Calculated properties

formula, symmetry, system, functional, remark, result
"(-111) surface of monoclinic ZrO2, bare at first, after ligand exchange of 6.8 O per nm² at a ratio of 2 Br per O", -, surface area of 1.33 nm² per cell, r²SCAN+rVV10, "a rebuilt layer, which a real surface needn't reach", "mean Bader charge on the unmodified surface, lifted Zr bonded to 6 added Br 2.65 e; mean Bader charge of lifted surface Zr bonded to 6 Br from the added atoms, after modification 2.23 e"
θ-Al2O3, C2/m, "N on O's site next to interstitial H, in its lowest form at each charge", DD-r²SCAN, the pair may not be bound; not checked against measurements, "lowest principal value of the defect elastic dipole, q = -2, Fermi energy at the valence-band maximum (expansion positive) 9.6 eV; intermediate principal double-force moment of the defect (elastic dipole, positive = expansive), charge -2, Fermi level at the top of the valence band 11.1 eV; highest principal component of the elastic dipole tensor, P_max (charge state -2, Fermi level at the valence band maximum, positive for expansion of the host) 19.2 eV"
"SiH3CH3* on Si-terminated RhSi(011) (MnP prototype, b < a < c) at a preadsorbed Si coverage of 12.6 nm⁻²", -, in-plane cell area 1.58 nm², r²SCAN+rVV10//rev-vdW-DF2, the same calculation in rev-vdW-DF2 missed its lab check on clean surfaces; the search may have missed a lower arrangement of the layer, ΔE_ads (negative for stable adsorption) -0.34 eV
"bare Pd(111) following fluorine adsorption, 15.3 × 10¹⁴ cm⁻² F added", -, surface area of 0.79 nm² per cell, r²SCAN+rVV10, "a rebuilt layer, which a real surface needn't reach; from a provisional projection; its electronic state is in doubt; r2SCAN+rVV10's magnetism here may be an artefact", "ICOHP(F-Pd), mean for added F bonded to 2 Pd -2.32 eV; ICOBI-derived mean bond order of F–Pd bonds formed by added F having 2 Pd in the first coordination shell 0.31"
[Bi(C2H4NO2)(OH)(H2O)4]+ in aqueous media, -, "capped trigonal prismatic, singlet, ligand bound by 1 amine N and 1 carboxyl O; ligand, in any protonation state: glycinate", ωB97M-V/SMD//B3LYP-D4 with 12 explicit outer waters, -, total IAO charge on the outer water molecules 0.02 e
titanium aluminide, P4/mmm, "L1₀ structure, [101] tensile loading, all other stress components relaxed", DFT (r2SCAN), "run without spin, though a magnetic state lies lower at the highest stress", "lowest vibrational frequency of a small supercell strained 12.5% in tension (rigid translations removed, imaginary shown as negative) 1.72 THz"
rutile germanium dioxide, -, "As incorporated on the Ge sublattice complexed with Si incorporated on the Ge sublattice (AsGe–SiGe), charge 0, spin 1/2, about C2v symmetry, nucleus: Ge with 6 O at 1.86 to 1.91 Å, 3.48 Å from the atom with the most spin, mean of 2 alike", hybrid DFT (HSE06), this charge is never the stable one; the isotropic part lacks core polarization, "⁷³Ge hyperfine principal value A_1 (ordered by increasing magnitude) -16.9 MHz; principal HFCC A(⁷³Ge), intermediate in magnitude -16.9 MHz; principal ⁷³Ge HFCC of greatest magnitude -17.7 MHz"
Ga2O3 in the amorphous state, -, "O atom (neighbours Ga at 1.90 Å (which has 4 O), Ga at 1.93 Å (4 O), Ga at 1.96 Å (5 O); 2.3 Å from the defect) at an O vacancy holding one H (charge +1; as H on metal; the missing O was bonded to 3 Ga; nearest metals Ga at 1.9 Å, Ga at 1.9 Å, Ga at 2.2 Å, Ga at 3.2 Å and Ga at 3.4 Å)", HSE06 ΔSCF on r²SCAN geometries, "not checked against measurements; a learned potential made the glass; without the cell's charged background, about 0.2 eV higher per unit of positive charge", O 1s core-level binding energy shift relative to the O average in the defect-free film 0.45 eV
SnO2, P42/mnm, "rutile-type structure, in tension along [110], other stresses relaxed", DFT (r2SCAN), -, transverse strain along [001] at 1% tensile strain -0.4 %; transverse strain along [001] at 2.5% tensile strain -0.9 %; transverse strain along [001] at 5% tensile strain -1.6 %; transverse strain along [001] at 7.5% tensile strain -2.2 %
gas-phase dissociation Co(acac)(CO)⁺ → Co(acac)⁺ + CO, -, acac: acetylacetonato, ωB97M-V//ωB97X-D3(BJ), not checked against measurements, ΔE_diss(0 K) 1.25 eV
Mg-Zr co-doped wurtzite AlN with 16.7% Mg and 16.7% Zr on the cation sites, -, "biaxially strained (-3%) (0001) film, single Al32Mg8Zr8N48 SQS, coherent polarization reversal through the layered hexagonal phase", DFT (r2SCAN), not checked against measurements, "ferroelectric switching barrier 478.6 meV per formula unit; ΔE(reversed − initial), same dopant site occupancy -5.0 meV per formula unit; ½ΔP on switching, c-axis component 132.5 μC/cm2"
niobium diboride, P6/mmm, "vacancy-mediated Zn diffusion, on the Nb sublattice, in a pair with one Nb vacancy", DFT (r2SCAN), -, Bader atomic charge of zinc in the transition-state configuration 0.60 e; transition-state zinc magnetic moment 0.06 μ_B; saddle-point relaxation volume 1.9 Å3; shortest Zn-B interatomic distance at the saddle point 2.20 Å; shortest Zn-Nb interatomic distance at the saddle point 2.54 Å
wurtzite ZnO, P63mc, "In on Zn's site next to a vacancy of O, net spin 1 μB at charge +2 and 0 μB at charge +1", hybrid DFT (HSE06), one charge is never the lowest (negative U); the pair isn't bound at some charges; such values missed their lab check, "E(q = +2, R_eq of q = +1) − E(q = +2, R_eq of q = +2) 0.85 eV; Huang-Rhys parameter for charge state +2, from the relaxed geometry of charge state +1 47; effective phonon energy ħΩ in charge state +2, along the +2/+1 configuration coordinate 15 meV; E(q = +1, R_eq of q = +2) − E(q = +1, R_eq of q = +1) 0.96 eV; Huang-Rhys parameter for charge state +1, from the relaxed geometry of charge state +2 43; effective phonon energy ħΩ in charge state +1, along the +2/+1 configuration coordinate 19 meV"
"bare tetragonal SrTiO3(001), SrO-ended", -, "ordered monolayer of the alcohol C4H10O (R-OH → RO* + H*, R = butyl, H* on a surface anion), 3.3 molecules per nm², 1 per cell", BEEF-vdW on rev-vdW-DF2 geometries, this kind of calculation missed its lab check; such changes were mostly too negative, "work function change upon coating (vacuum level shift, no band bending) 1.24 eV"
gas-phase reaction Cu(acac)2 + O → Cu(CH3C(O)CHC(CH2)O)(acac) + OH, -, acac: acetylacetonate, ωB97M-V//ωB97X-D3(BJ), this method missed its lab check on transition metals' reaction enthalpies, molar reaction enthalpy Δ_rH at T = 298 K -33.8 kJ/mol; free enthalpy of reaction Δ_rG at 100 °C and 1 bar -44.7 kJ/mol; free enthalpy of reaction Δ_rG at 200 °C and 1 bar -48.1 kJ/mol; free enthalpy of reaction Δ_rG at 300 °C and 1 bar -51.6 kJ/mol; free enthalpy of reaction Δ_rG at 400 °C and 1 bar -55.2 kJ/mol
the gas-phase dissociative electron attachment e⁻ + SbH2(NHtBu) → SbH2⁻ + NHtBu, -, -, ωB97M-V//ωB97X-D3(BJ), not checked against measurements, reaction threshold energy from thermochemistry at 0 K 1.00 eV
α-MoO3(010)-supported W_6 cluster (bare support), -, unreacted with the surface, r²SCAN+rVV10, "this method missed its lab check; may include a change of the surface itself; an atom lies within the surface; rests on an intact structure that is metastable against reacting with the surface; the flat form may be barely stable, or a saddle; the flat form isn't level", heaped or upright minus flat-lying energy difference -1.65 eV
HBr adsorbed on bare β-Si3N4(10-10), -, "coverage 0.76 per nm², reacted: split into Br (on Si) and H (on N), 1 Br-H bond opened", RPBE-D3//r²SCAN+rVV10, not checked against measurements; other products may be lower, reactive adsorption energy from the gas (negative if exothermic) -3.90 eV
the reaction SiH(CH3)3* → SiH(CH3)2* + CH3* on Mo(110) precovered with 4.5 N(CH3)2 per nm², -, 1.12 nm² cell, rev-vdW-DF2, "the layer rearranges into a higher form than its reference, and a lower one may exist; the barrier may be too low, as DFT didn't follow the whole path", "Si-C bond length in the transition state (breaking bond) 2.65 Å; magnitude of the imaginary vibrational wavenumber at the saddle point, slab kept rigid 278 cm-1; Bader charge on the adsorbate in the transition state (net) -0.37 e; change in forward activation energy on including zero-point energy -0.12 eV"
a-GaZnO (Ga:Zn = 5:1), -, "Zn atom (bonded to 4 O at 1.92 to 1.99 Å), melt-quench model no. 6, without defects", DFT (r2SCAN), such values missed their lab check; a learned potential made the glass, C_Q (e²qQ/h) of ⁶⁷Zn -15.0 MHz; EFG tensor asymmetry 0.62
the gas-phase dissociation Re(NMe2)⁺ → Re + NMe2⁺ (rearranged), -, -, ωB97M-V//ωB97X-D3(BJ), not checked against measurements; a ground state's spin is unsure, ΔE_diss(0 K) 0.98 eV
"fluorinated monoclinic HfO2(-111), with 18.3 F per nm²", -, "surface Hf atom (bonded to 5 F and 2 O, and to Cl of the adsorbate; 1.0 Å below the adsorbate-free surface's top heavy atom) beside intact adsorbed TaCl5, coverage 0.76 per nm²", r²SCAN on r²SCAN+rVV10 geometries, "the surface is metastable, as it has a lower form; partly dissociated, with a bond stretched by over 18%; a bond of the surface opens", ground-state partial charge on Hf from Bader analysis 2.76 e
alpha-cristobalite SiO2 (101) surface carrying 4.9 × 10¹⁴ single silanols/cm², -, "loss peak (mostly the symmetric C-H stretch of CH3 bonded to Si) in the infrared difference spectrum (after less before, reacting groups only, field normal to the surface, 20 cm-1 line width) of the step O-SiMe3* + GaMe3 → O-GaMe2* + SiMe4 (earlier: SiMe3(NMe2) binds at O-H and loses NMe2 as HNMe2), in-plane cell area of 1.6 nm²", r²SCAN+rVV10, not checked against measurements; the product may have lower forms, "decrease in IR intensity per cell (single-line equivalent, matched by peak height) 1.7 km/mol"
wurtzite gallium nitride, P63mc, "B incorporated on the Ga sublattice complexed with Ca incorporated on the Ga sublattice (BGa–CaGa), total magnetic moment 2 μB for q = +1 and 1 μB for q = 0", hybrid DFT (HSE06), the same atoms are lower as another defect, mass-weighted lattice relaxation ΔQ between the +1 and 0 charge states 1.87 amu^½ Å; largest shift in atomic position between the relaxed +1 and 0 charge states 0.15 Å